Computed values

Q: What does SCAN give for CdGeO3 ilmenite (R-3) (remark: doubtful: it includes the strain energy of another functional's geometry)?
A: The energy of formation is -1.7 eV/atom.

Task: estimate the DFT-PBEsol result for ordered Mg0.5Zn0.5Se (P3m1).
Answer: energy of formation -0.9 eV/atom

Q: What does PET-OMat-S (machine-learned potential) give for Ga2AgTi (I-4m2)?
A: The energy of formation is -0.2 eV/atom.

Q: What does DFT-PBEsol give for K4H3Br (Pm-3m)?
A: The energy of formation is -0.6 eV/atom.

Task: estimate the DFT-PBEsol result for InLu3P (Pm-3m).
Answer: energy of formation -0.7 eV/atom

Task: estimate the r2SCAN+D3(BJ) result for Al4SbAs3 (I-42m).
Answer: energy of formation -0.5 eV/atom

Task: estimate the PET-OMat-S (machine-learned potential) result for AlPtNi (I4mm).
Answer: energy of formation -0.6 eV/atom

Q: What does DFT-r2SCAN give for AlBPSb (P3m1)?
A: The energy of formation is -0.2 eV/atom.

Task: estimate the AM05 result for LiLa3 (Pm-3m).
Answer: energy of formation 0.2 eV/atom

Task: estimate the DFT-PBEsol result for RuWGe2 (Fm-3m).
Answer: energy of formation 0.1 eV/atom

Task: estimate the PET-OMat-S (machine-learned potential) result for YCdGe (P63/mmc).
Answer: energy of formation -0.5 eV/atom

Task: estimate the DFT-PBEsol result for ScAg2 (I4/mmm).
Answer: energy of formation -0.3 eV/atom